Simulation summary

* α-quartz SiO₂(0001) surface with 9.7 geminal OH groups per nm², etch step (*O)2SiF(OH) + HF(g) + H2O(g) → (*O)2SiF2 + H2O(g) + H2O(g) (HF replacing OH, with H2O as the proton's relay), 1.44 nm² surface cell: HSE06-D3(BJ)//r2SCAN+rVV10 (remark: r2SCAN+rVV10 missed its lab check on barriers) activation barrier (from the adsorbed state) 1.01 eV, transition-state energy (relative to the separated reactants) -0.02 eV, reverse barrier (from the adsorbed products) 0.92 eV, overall barrier (largest rise from any state to a later one, desorption included) 1.16 eV